Computed values

formula; space group; case; method; remark; result
one Mn atom on free-standing pristine monolayer 1T-TiS2; -; at the transition state for passing through; r2SCAN+rVV10; -; "d⊥ from the sheet mid-plane 0.00 Å; net Bader charge of Mn 0.87 e; local magnetic moment on the Mn atom from Hirshfeld partitioning 3.43 μ_B; total spin magnetic moment 3 μ_B; shortest Mn-S distance 2.28 Å; shortest Mn-Ti distance 2.45 Å"
N–Ca pair (neutral atoms, isolated); -; lowest state found, referenced to the free atoms; scalar-relativistic CCSD(T); not checked against measurements; "E_int at R = 0.35 Å 923.0 eV; E_int at R = 0.4 Å 670.0 eV; E_int at R = 0.45 Å 503.1 eV; E_int at R = 0.6 Å 221.2 eV; E_int at R = 0.7 Å 124.5 eV; E_int at R = 0.8 Å 70.58 eV"
O-covered Mo(110) (0.50 ML, threefold sites, 2×1); -; F atom (bonded to Si, and to Mo of the surface) of intact adsorbed SiF4, coverage = 0.89/nm2; r2SCAN ΔSCF on r2SCAN+rVV10 geometries; "its lab check passed, but had no case like this; partly dissociated, with a bond stretched by over 18%; at best metastable, as a reacted form is lower"; F 1s BE (vs. EF, one-point calibration to experiment) 684.55 eV
Al(CH3CH(CH2)CH3)2(iPr-amd) adsorbed on Al/Co-terminated CoAl(110); -; iPr-amd: N,N'-diisopropylacetamidinate; rev-vdW-DF2; -; "adsorption zero-point energy difference, adsorbed minus free state -0.05 eV; q_ads (Bader) -0.25 e; work function change upon adsorption at one adsorbate per 1.6 nm² -1.38 eV; highest-frequency harmonic mode of the adsorbate 3098 cm-1"
methyl-functionalized amorphous SiO2 representing SiOCH (Si-CH3 density 2.8 nm⁻², OH density 1.4 nm⁻²) after the surface reaction O-H* + MoO2Br2 → O-MoO2Br* + HBr; -; reaction MoO2Br* + H2 → MoHO2* + HBr, 1.45 nm² supercell; r2SCAN+rVV10; "one patch of a glass that a learned potential made; the slab may have a lower form"; "H–Br separation at the saddle point for the bond that forms 1.55 Å; Mo–H separation at the saddle point for the bond that forms 1.78 Å; H-H distance at the transition state, for a bond that the reaction breaks 1.20 Å; dTS(Mo–Br) of the bond cleaved in the reaction 3.06 Å; lower bound on the imaginary frequency of the transition state 120 cm-1; ZPE(TS) − ZPE(separated reactants) 0.07 eV"
4H-silicon carbide; P63mc; nickel on the silicon site, 4H polytype, charge 0, spin 1, on the hexagonal site of Si, about Cs symmetry, nucleus: C with 4 Si at 1.88 to 1.89 Å, 4.74 Å from the atom with the most spin, mean of 2 alike; DD-PBE0 on HSE06 geometries; -; "¹³C isotropic hyperfine parameter a_iso 4.98 MHz; anisotropic ¹³C HFC A_aniso (A∥ = A_iso + 2A_aniso) 1.21 MHz; atomic spin population (Voronoi partitioning) 0.020 electrons"
gaseous AsI2⁻; -; singlet, anion of: arsenic diiodide; ωB97X-D3(BJ); a ground state's spin is unsure; "distance between the central As atom and a coordinating I atom 2.582 Å; bond angle ∠(I–As–I) 98 deg"
freestanding ZrO2 membrane with (010) faces and 6 cation layers, derived from the monoclinic P21/c polymorph; -; +1.5% equibiaxial strain, adsorbate-free; HSE06 on r2SCAN+rVV10 geometries; not checked against measurements; "surface energy per unit area (mean of both faces, relative to the equally strained crystal) 1.40 J m⁻²; E − E_bulk(monoclinic P21/c, unstrained) 407.8 meV per cation; bulk energy difference ΔE (equally strained parent crystal minus unstrained monoclinic P21/c) 6.2 meV per cation; absolute electrostatic potential energy difference between the vacuum regions on either side of the slab 0.00 eV"